At the HSE06 level, a triclinic C₅H₅CoN₅O₃(010) slab [P1̄, #2] (N termination above H, from the bulk band edges) shows a CBM depth below vacuum of 4.2 eV. According to r²SCAN, the (10-1) surface of GaP2O6F [C2/c] (ending in PO over GaO4F, from the bulk band edges) has a CBM depth below vacuum of 4.7 eV. At the r²SCAN level, a rhombohedral Tl₆TeO₆(112̄0) slab [R3̄, #148] (Tl termination above O, from the bulk band edges) shows a CBM depth below vacuum of 2.7 eV. According to HSE06, an orthorhombic BiYO₃(100) slab [Pnma, #62] (2 O termination above O, from the bulk band edges) has a CBM depth below vacuum of 2.4 eV. According to HSE06, a monoclinic ordered In₀.₇₅Al₀.₂₅N(001) slab [Cm, #8] (a half layer of In termination above In and N, from the bulk band edges) has a CBM depth below vacuum of 3.7 eV. At the r²SCAN+rVV10 level, an orthorhombic InCuTeS(011) slab [I2₁2₁2₁, #24] (a half layer of S termination above Cu, from the bulk band edges) shows a CBM depth below vacuum of 4.9 eV. At the HSE06 level, the (11-20) surface of Ho3CuSiS7 [P63] (ending in Ho over HoS, from the bulk band edges) (remark: 4f levels left out) shows a CBM depth below vacuum of 2.3 eV. According to r²SCAN, a monoclinic RhSi₃P₃(100) slab [P2₁, #4] (a half layer of Si termination above Si₂P, from the bulk band edges) has a CBM depth below vacuum of 4.2 eV. According to r²SCAN+rVV10, an orthorhombic Te₂SO₇(010) slab [Pmn2₁, #31] (O termination above S (out of SO₂), 2 O (out of SO₂), O and 2 Te, from the bulk band edges) has a CBM depth below vacuum of 5.2 eV. At the r²SCAN level, a monoclinic SnInBa₂(001) slab [P2₁/m, #11] (Ba termination above In, from the bulk band edges) shows a CBM depth below vacuum of 1.7 eV. At the HSE06 level, a monoclinic PdBi₂Li₈O₁₀(010) slab [C2/m, #12] (PdBi2Li8O10 termination above PdBi2Li8O10, from the bulk band edges) shows a CBM depth below vacuum of 3.6 eV. At the HSE06 level, the (101̄0) facet of hexagonal CdS (cadmium sulphide) [P6₃mc, #186] (CdS termination above Cd₂S₂, from the bulk band edges) shows a CBM depth below vacuum of 4.6 eV. In experiments on CdS (wurtzite, P63mc), the electron affinity is 4.73 eV. At the HSE06 level, the (10-11) surface of SrCaCu2As2 [P-3m1] (ending in half a plane of Ca over Cu, from the bulk band edges) shows a CBM depth below vacuum of 1.9 eV. According to r²SCAN, an orthorhombic FeZnCu₄Ge₂S₈(102) slab [Amm2, #38] (Cu₂S₂ termination above FeGeS₂, from the bulk band edges) has a CBM depth below vacuum of 4.4 eV. According to HSE06, the (110) facet of orthorhombic MoO₃ (molybdenum(VI) oxide) [Pna2₁, #33] (2 O termination above Mo₂O₃, from the bulk band edges) has a CBM depth below vacuum of 5.7 eV. In the lab, MoO3 (Pnma) shows an electron affinity of 6.4 eV. At the HSE06 level, a gamma-lithium phosphate(100) slab (Li₂O₂ termination above PO, from the bulk band edges) shows a CBM depth below vacuum of -0.5 eV. According to HSE06, the (100) surface of Tl4SrMn3F12 [Im-3m] (ending in F over Tl4F2, from the bulk band edges) has a CBM depth below vacuum of 1.9 eV. At the HSE06 level, a monoclinic Au₂CuF₈(011) slab [P2₁/c, #14] (F termination above F, Au and F, from the bulk band edges) shows a CBM depth below vacuum of 6.4 eV. At the r²SCAN level, a monoclinic RuYO₄(101̄) slab [P2₁/c, #14] (2 O termination above O, from the bulk band edges) shows a CBM depth below vacuum of 5.9 eV. According to r²SCAN, a hexagonal Nb₆Ba₃Si₄O₂₆(0001) slab [P6̄2m, #189] (Ba₃O₃ termination above 6 O, from the bulk band edges) has a CBM depth below vacuum of 0.7 eV. At the HSE06 level, a delafossite RhAgO₂(011̄2) slab [R3̄m, #166] (O termination above AgRh, from the bulk band edges) shows a CBM depth below vacuum of 3.6 eV. According to r²SCAN+U+rVV10, a monoclinic Mn(H₂PO₄)₂·2H₂O(011) slab [P2₁/c, #14] (a half layer of H₄O₂ termination above O, PO, H, HO, O, a half layer of H₄O₂ and H, from the bulk band edges) has a CBM depth below vacuum of 0.9 eV. According to HSE06, the (001) surface of C8H12Cu2O8P2 [P21/c] (ending in H (out of H2P) over H (out of HO), HO, half a plane of C, O (out of HO), HP (out of H2P) and CH, from the bulk band edges) has a CBM depth below vacuum of 4.2 eV. At the HSE06 level, the (10-10) surface of Mg2CdO3 [P-3m1] (ending in O (out of MgO) over Mg (out of MgO) and CdO, from the bulk band edges) shows a CBM depth below vacuum of 5.2 eV.